First-principles data

amorphous GaZnO_x (Ga/Zn = 2/1), Ga atom (bonded to 5 O; 3.81 Å from the defect) at an O vacancy holding one H (charge +1; as H on metal; the missing O was bonded to 2 Ga and 1 Zn; nearest metals Ga at 1.6 Å, Zn at 1.9 Å, Ga at 2.1 Å, Zn at 3.4 Å and Zn at 3.7 Å)
functional: DFT-r2SCAN
remark: not checked against measurements; a learned potential made the glass; without the cell's charged background, about 0.2 eV higher per unit of positive charge; with the core hole its sign may differ
initial-state Ga 1s binding-energy shift (relative to its element's mean in the defect-free film): -0.12 eV
initial-state Ga 1s binding-energy shift (relative to the same atom without the defect): -0.28 eV

bare wurtzite ZnO(10-10), ordered monolayer of the alcohol C8H18O (R-OH → RO* + H*, R = octyl, H* on a surface anion), 4.47 molecules per nm², 3 per cell
functional: rev-vdW-DF2
remark: this kind of calculation missed its lab check; protons moved, so the layer isn't quite the equation's product
monolayer thickness (from the uncoated surface's top atom to the molecules', not counting H): 9.1 Å

In2O3 in the amorphous state, reaction In-O + CH3OH → In-OCH3 + H-O of one molecule with one In-O bond, one 2.12 Å In–O bond selected for low product energy, attacked In with 6 O neighbours, leaving O with 4 In neighbours at 94°, 94° and 115° to the bond
functional: PBE0-D3(BJ) on r²SCAN+rVV10 geometries
remark: the same calculation in r2SCAN+rVV10 missed its lab check on reaction energies; a learned potential made the glass; other bonds change too; the search is unsure in glasses with a metal; the molecule splits at another bond first; the attacked bond doesn't fully break
reaction energy (from the free gas and the empty glass, negative if favourable): 0.19 eV

one gallium atom adsorbed on a 1T-phase HfS2 monolayer
functional: transition-state theory on r²SCAN+rVV10
remark: this method missed its lab check on barriers; may depend on the cell and k-mesh
rate per path of hopping in the easiest direction (25 °C): 1.3e+10 s⁻¹
rate per path of hopping in the easiest direction (100 °C): 3.3e+10 s⁻¹

α-aluminum(III) oxide [R-3c], lanthanum dopant on an aluminum site neighboring a carbon dopant on an oxygen site, charge +1, spin 1/2, about C1 symmetry, nucleus: O with 4 Al at 1.83 to 1.97 Å, 2.6 Å from the atom with the most spin
functional: PBEsol on HSE06 geometries
remark: this charge is never the stable one
isotropic ¹⁷O hyperfine coupling a: -20.6 MHz
axial ¹⁷O hyperfine coupling b (A∥ = a + 2b): -7.35 MHz
quadrupole coupling eQVzz/h of ¹⁷O: 2.39 MHz
net spin on the atom (in its Voronoi cell): 0.047 electrons

amorphous InZnO_x (In/Zn = 1/5), In atom (bonded to 5 O at 2.02 to 2.26 Å), pristine structure from quench run 6
functional: HSE06 on r²SCAN geometries
remark: such values missed their lab check, which had only other elements; a learned potential made the glass
quadrupole coupling C_Q of ¹¹⁵In: -302 MHz

O vacancy near an interface of the Hf0.5Zr0.5O2/SiO2/Si(001) stack, interface 2: first SiO2/Hf0.5Zr0.5O2 interface, depth in amorphous Hf0.5Zr0.5O2: 1.7 Å, nearest neighbors of site: 3 Hf
functional: HISS
remark: one site in one model; not converged with the cell's size; a lower structure may be missing; the same calculation in HSE06 missed its lab check
effective correlation energy U (charge +1): -0.08 eV

amorphous GaZnO_x (Ga/Zn = 1/1), O atom (bonded to 2 Ga and 1 Zn; 2.94 Å from the defect) at interstitial H (charge -1; as H on metal; nearest metals Ga at 1.6 Å, Zn at 2.1 Å, Ga at 2.9 Å, Zn at 3.0 Å and Zn at 3.3 Å)
functional: LAK on r²SCAN geometries
remark: such values missed their lab check; a learned potential made the glass; usually not the lowest form at this charge
quadrupole coupling C_Q of ¹⁷O: 5.27 MHz

O_i close to the Si(001)–Si4O5N2 boundary, site in a-Si4O5N2 at 0.1 Å from interface no. 1, coordinated by 2 Si in the 0 state and by 2 Si in the -2 state
functional: DFT-r2SCAN
remark: one site in one model; one charge is only metastable; its rebonding leaves an atom further out short of a bond; the same calculation in HSE06 missed its lab check
transition level above valence band of Si (0/-1): 3.48 eV
transition level above valence band of Si (0/-2): 1.98 eV

second transition state in the aqueous cleavage of the Ge-O bond of Ge(GeH3)2(OH)-OGeH3 (a cluster model of germanium's native oxide) by H3PO4, 3 further explicit waters, etchant at 1 mol/L, associative path; at this point: H transfer
functional: ωB97M-V/SMD//B3LYP-D4
Ge-O Wiberg bond order (bond to the leaving group): 0.63
intrinsic atomic orbital charge on the central Ge: 0.86 e
intrinsic atomic orbital charge on the leaving O: -0.80 e

gaseous MnO, name: manganese monoxide
functional: binary-encounter-Bethe (BEB) theory on G0W0 levels//ωB97X-D3(BJ)
remark: not checked against measurements
total electron-impact ionization cross section at 70 eV: 6.10 Å²
total electron-impact ionization cross section at 100 eV: 6.17 Å²
total electron-impact ionization cross section at 200 eV: 5.36 Å²
total electron-impact ionization cross section at 500 eV: 3.46 Å²
total electron-impact ionization cross section at 1000 eV: 2.19 Å²

MoSi2(110) surface step CH2CCH(a) → CHCCH(a) + H(a) (tetragonal phase, Mo/Si-terminated)
functional: rev-vdW-DF2
remark: this method missed its lab check
activation barrier from the adsorbed reactant: 0.81 eV

Pb adatom on Mo(110)
functional: r²SCAN+rVV10
distance to the nearest Mo atom (at its lowest site): 2.85 Å
height above the clean surface's outermost atom (at its lowest site): 2.33 Å
Bader charge (at its lowest site): -0.05 e
magnitude of its Hirshfeld spin moment (at its lowest site): 0.00 μB

monoclinic ZrO2 [P21/c], Al on Zr's site next to a vacancy of O, charge 0, spin 1/2, on the O site with 3 Zr at a mean 2.09 Å, about C1 symmetry, nucleus: O with 3 Zr at 2.05 to 2.15 Å, 4.55 Å from the atom with the most spin
functional: DFT-HSE06
net p spin on the atom (in its PAW sphere): 0.013 electrons

titanium(IV) carbide [Fm-3m], Cr_{i} diffusion
functional: DFT-r2SCAN
remark: not checked against measurements
migration barrier (in all three dimensions): 0.88 eV
solution energy at the highest saddle (against bulk Cr): 7.59 eV

the gas-phase protolysis PtF6 + CH3C(O)OH → Pt(CH3C(O)O)F5 + HF
functional: ωB97X-D3(BJ)
Pt-O distance (new bond in the first product): 2.05 Å
Pt-O Mayer bond order (new bond in the first product): 0.46
Hirshfeld charge on the Pt in the first product: 0.90 e
H-F distance (new bond in the second product): 0.93 Å
H-F Mayer bond order (new bond in the second product): 0.97

3C-carborundum, tungsten dopant on a silicon site, 3C polytype, charge 0, spin 1, about Td symmetry, nucleus: C with 4 Si at 1.88 to 1.89 Å, 4.78 Å from the atom with the most spin, mean of 12 alike
functional: DFT-HSE06
principal ¹³C hyperfine value (smallest in size): 2.32 MHz
principal ¹³C hyperfine value (middle in size): 2.36 MHz
principal ¹³C hyperfine value (largest in size): 3.15 MHz
core-polarization part of the isotropic ¹³C hyperfine coupling: -0.06 MHz

ZrF4 (amorphous), reaction Zr(C2H5)* + F* + C2H6(g) → Zr(C2H5)2* + HF(g) at a top Zr atom (originally bonded to 6 F), surface unit cell of 1.39 nm²
functional: ωB97M-V//r²SCAN+rVV10
remark: not checked against measurements; one site of one small amorphous model
reaction energy of the ligand's uptake: 2.55 eV

zirconium disilicide [Cmcm], tin impurity atoms dissolved, rich limits from the elemental reference phases or the onset of spontaneous vacancy formation, neglecting secondary compound phases
functional: DFT-r2SCAN
remark: this method missed its lab check
equilibrium activation energy of diffusion by Si vacancies, from its most stable site (Zr-rich): 1.04 eV
equilibrium activation energy of diffusion by Si vacancies, from its most stable site (Si-rich): 1.84 eV

single adatom of Mo on Al(111) with one quarter of its top-layer sites taken by Ga
functional: RPBE
remark: not checked against measurements; the adatom is only metastable, as it can enter the surface; a lower route may have been missed; the adatom is metastable, as it's lower once it enters or rearranges the surface; functionals disagree on its spin; the added element's arrangement is assumed
hopping diffusion barrier in the easiest direction: 0.442 eV

amorphous InGaZnO4 surface model (OH coverage = 6.9 nm⁻²), band of the Ga-O stretch of OH bonded to Ga (the higher in wavenumber of 2 such; one mode per cell) at the reacting site before the step O-H* + HfCl4 → O-HfCl3* + HCl, 1.2 nm² supercell
functional: rev-vdW-DF2
remark: not checked against measurements; one small patch, and a learned potential made the glass
infrared intensity (per cell, field normal to the surface): 22 km/mol

hydroxylated anatase TiO2(001), with 4.7 terminal OH per nm², reaction O-Ti(OEt)3* + H2O → O-Ti(OH)(OEt)2* + EtOH (co-reactant's ligand exchange; following O-H* + Ti(OEt)4 → O-Ti(OEt)3* + EtOH; the grafted Ti is bonded to one O and one OH of the surface), 1.28 nm² cell
functional: transition-state theory on ωB97M-V//r²SCAN+rVV10
remark: r2SCAN+rVV10 missed its lab check on barriers
log10 of the rate constant of crossing the barrier in s⁻¹ (from the adsorbed state, 300 °C): 7.2
log10 of the rate constant of crossing the barrier in s⁻¹ (from the adsorbed state, 400 °C): 8.1

BN [F-43m], Mg on B's site next to Mg on B's site, charge -1, spin 1/2, about C2v symmetry, nucleus: N with 2 B at 1.46 Å and 2 Mg at 1.86 Å, with the most spin
functional: DD-PBE0 on HSE06 geometries
isotropic ¹⁴N hyperfine coupling a: 17.9 MHz
axial ¹⁴N hyperfine coupling b (A∥ = a + 2b): 29.9 MHz
net spin on the atom (in its Voronoi cell): 0.544 electrons

normal Si–Si bond in the vicinity of the Si0.5Ge0.5(001)/SiO2 interface (Si0.5Ge0.5 at the in-plane lattice constant of Si), 1.6 Å into the Si0.5Ge0.5 from interface 1, total charge 0, reaction: Si-Si + HCl → Si-Cl + H-Si
functional: HISS + transition-state theory with a kT/h prefactor
remark: one path at one site in one model; more than one step, with one saddle converged; not checked against measurements
log10 of the zero-point-corrected forward rate per second (at 125 °C): -6.3
log10 of the zero-point-corrected forward rate per second (at 400 °C): 1.8
log10 of the zero-point-corrected reverse rate per second (at 125 °C): 0.3
log10 of the zero-point-corrected reverse rate per second (at 400 °C): 5.7

amorphous In-Ga oxide (In:Ga = 1:1), In atom (with a share of the trapped electrons; neighbours O at 2.08, 2.16, 2.18 and 2.40 Å; nearest metal Ga at 2.95 Å; 1.98 Å from the defect) at an O vacancy (charge 0; the missing O was bonded to 2 In and 1 Ga; nearest metals Ga at 1.6 Å, In at 2.0 Å, In at 2.3 Å, In at 3.6 Å and In at 3.7 Å)
functional: DFT-r2SCAN
remark: such values missed their lab check, which had only other elements; a learned potential made the glass
quadrupole coupling C_Q of ¹¹⁵In: -211 MHz
field-gradient asymmetry η: 0.86

Tb-doped antipolar orthorhombic Pbca Hf0.5Zr0.5O2 with 6.25% Tb on the cation sites and 1.56% charge-compensating O vacancies on the O sites, cell and ions relaxed to zero stress, single Hf15Zr15Tb2O63 SQS cell
functional: r²SCAN+rVV10
remark: not checked against measurements
energy relative to the polar Pca21 phase: -12.5 meV per formula unit

solid Mn2(C8H6)(CO)6 (C8H6 has SMILES C1=CC2=CC=CC2=C1), molecular solid crystallizing in P-1, primitive cell containing 1 formula unit
functional: rev-vdW-DF2
remark: this method missed its lab check on differences between like compounds
change in zero-point energy on sublimation: -5.0 kJ/mol

reaction CH4* → CH3* + H* on Al-terminated γ-TiAl(110) precovered with 10.2 CH3 per nm², 1.37 nm² surface supercell
functional: RPBE//rev-vdW-DF2
remark: the surface itself rearranges; the layer rearranges into a lower form than its reference; the layer has a lower arrangement that the search missed; counts from the reactant's rearranged layer; may include a further rebuilding of the surface
activation barrier from the adsorbed reactant: 3.00 eV

ferroelectric Pca2_1 HfO2(001) film sandwiched between Ti-terminated TiN(111) electrodes under short-circuit conditions, 8 cation planes thick, rock-salt TiN strained to fit the film, abrupt single-domain model, polarization counted from cubic fluorite, with 1/2 O removed and 1/2 N added for each outermost cation at its top interface, polarized away from the top interface
functional: PBEsol on r²SCAN+rVV10 geometries
remark: the same calculation in HSE06 missed its lab check
electron barrier (interface that the polarization points away from): 1.35 eV
electron barrier (interface that the polarization points toward): 1.11 eV
hole barrier (interface that the polarization points away from): 3.03 eV
hole barrier (interface that the polarization points toward): 3.27 eV

α-PbO2 form of TiO2 co-doped on the Ti sublattice with 1 Y and 1 P per 16 formula units, most stable of the configurations tested, unstressed, P1 space group
functional: r²SCAN+rVV10
remark: not checked against measurements; the α-PbO2-type cell is partly reconstructed; the α-PbO2-type cell's phonons weren't tested
shortest lattice constant: 4.570 Å
middle lattice constant: 4.887 Å
longest lattice constant: 5.563 Å
volume per formula unit: 31.06 Å³
largest displacement from an ideal site: 0.75 Å

(001) slab in vacuum with 10 cation layers cleaved from bulk α-PbO2-type GeO2 (space group Pbcn), pristine surface, indexed using lattice parameters 4.3, 5.3 and 4.8 Å
functional: one-shot HSE06 on r²SCAN+rVV10 orbitals and geometries
remark: this method missed its lab check; the k-mesh can miss a band edge
ionisation energy (from the bulk band edge, mean of both faces): 9.93 eV

InAs(110) (clean surface), adsorbed product of the step MoO2Cl2 → MoO2Cl* + Cl*, surface coverage 0.64 nm⁻²
functional: r²SCAN on r²SCAN+rVV10 geometries
remark: the product may have lower forms
shift of the vacuum level by the adsorbate (relative to the adsorbate-free surface): 0.31 eV